Calculated properties

1. wurtzite ZnO, vacancy-assisted diffusion of substitutional aluminum on zinc sites, charge state -1: RPA+ on HSE06's orbitals (remark: this method missed its lab check) migration barrier in the (0 0 1) plane 1.85 eV
2. 4H-SiC, vacancy-assisted diffusion of substitutional boron on silicon sites, charge state 0, unpaired electrons: 1: r²SCAN (remark: this method missed its lab check) migration barrier in the (0 0 1) plane 6.41 eV
3. Al2O3, Mg migration by the interstitial mechanism, θ-phase, charge +2: RPA+ on r2SCAN's orbitals (remark: this method missed its lab check) migration energy along the [0 1 0] direction 0.54 eV
4. wurtzite AlN, migration of the beryllium interstitial, charge state +2: r²SCAN (remark: The lowest form's or the saddle's largest moves, in the smaller cell and then in HSE06, add up to over 0.8 Å, so HSE06's value is less sure) migration barrier in the (0 0 1) plane 0.94 eV, E_m (3D, upper bound) 1.77 eV
5. GaP [F-43m], Al migration by the vacancy mechanism, zinc-blende, on Ga's site, paired with a vacancy of Ga, charge -3: HSE 3D migration energy barrier E_m 2.09 eV, highest transition-state energy among solute hops 1.88 eV
6. zincblende BN, migration of the manganese interstitial, charge state +2, unpaired electrons: 1: HSE (remark: If the spin changes on the way, to 3 unpaired electrons, the barrier in r2SCAN could be as low as 2.72 eV; If the spin changes on the way, to 3 unpaired electrons, the barrier in HSE06 could be as low as 2.59 eV) 3D migration energy barrier E_m 2.96 eV
7. Cr3Si [Pm-3n], Cr migration by the vacancy mechanism, path: the easiest: r2SCAN on a learned potential's paths migration energy 1.32 eV
8. monoclinic HfO2, migration of the manganese interstitial, charge state +2, unpaired electrons: 3: HSE (remark: If the spin changes on the way, to 5 unpaired electrons, the barrier in r2SCAN could be as low as 2.97 eV; If the spin changes on the way, to 5 unpaired electrons, the barrier in HSE06 could be as low as 2.69 eV) migration energy along [1 0 1] 3.53 eV